Task: estimate the PBEsol ΔSCF on r²SCAN+rVV10 geometries result for a surface Al atom (bonded to 5 O; 1.5 Å below the adsorbate-free surface's top heavy atom; one of 2 alike) beside reacted SiHCl3 (split into Cl2HSi (on Al and O) and Cl (on Al)) on bare α-Al2O3(0001) (coverage 0.73 per nm²) (remark: its lab check passed, but had no case like this; other products may be lower).
Answer: ΔE_B(Al 2p3/2) relative to the substrate line 0.22 eV